Formula  Space group  Theory  Remark  Heat of formation [eV atom⁻¹]
SnPbSeTe  C2, #5  r²SCAN  -  -0.44
ZrNb$_{3}$O$_{6}$  R-3, #148  BLYP  doubtful: it includes the strain energy of another functional's geometry  -2.76
TiTaPtAl5  Pmm2  r²SCAN  -  -0.52
ZnHgWO4  Cc  DFT-LDA  -  -1.82
LaFe$_{2}$Ga$_{2}$  I4/mmm, #139  DFT-LDA  doubtful: it includes the strain energy of another functional's geometry  -0.17
B$_{5}$P$_{2}$AsBi$_{2}$  C2, #5  optB86b-vdW  -  0.23
SrCaLa4In2N2  I4/mmm  r²SCAN  -  -0.97
CaMg$_{2}$Ag$_{3}$  P4/mmm, #123  r2SCAN+SOC  -  -0.21
CsSrSb  P4/nmm, #129  optB88-vdW  -  -1.02
IrPt2Zn  P4/mmm  DFT-LDA  -  -0.15
La$_{4}$PAsSb$_{2}$  P2/m, #10  PET-OMat-S (machine-learned potential)  -  -1.40
Cd$_{4}$SbAsI$_{2}$  I-4, #82  DFT-LDA  -  -0.33
BaCuO$_{4}$  P-1, #2  LAK  doubtful: it includes the strain energy of another functional's geometry  -1.37
Ta$_{3}$NbW$_{2}$Mo$_{2}$  Pmm2, #25  vdW-DF-cx  doubtful: it includes the strain energy of another functional's geometry  -0.13
TaRhIr$_{2}$  P4/mmm, #123  SCAN  doubtful: it includes the strain energy of another functional's geometry  -0.76
PdInNiSn2  P3m1  rMS-RPBEl  -  -0.26